Simulation summary

Task: estimate the HSE06-D3(BJ)//r2SCAN+rVV10 result for the reaction AsH3(g) + H* → AsH2* + H2(g) (exchange with a surface group; the two bonds swap partners) at a surface Si atom on Si(001)-(2×1):H (A = 2.36 nm² per surface cell) (remark: not checked against measurements).
Answer: reactant adsorption energy (negative if bound) -0.34 eV, energy of the separated products relative to the separated reactants -0.52 eV, ΔE_rxn from the separated reactants to the adsorbed products, prior to desorption -0.56 eV and desorption energy E_des (gaseous product) 0.04 eV

Task: estimate the HSE06-D3(BJ)//r2SCAN+rVV10 result for the reaction O-H* + SiH(NMe2)3 → O-Si(NMe2)3* + H2 (first ligand exchange) on alpha-cristobalite SiO2 (101) surface, single silanol coverage 4.9 /nm² (A = 1.63 nm² per surface cell) (remark: not checked against measurements).
Answer: reactant adsorption energy (negative if bound) -1.01 eV, energy of the separated products relative to the separated reactants -1.82 eV, ΔE_rxn from the separated reactants to the adsorbed products, prior to desorption -1.89 eV and desorption energy E_des (gaseous product) 0.07 eV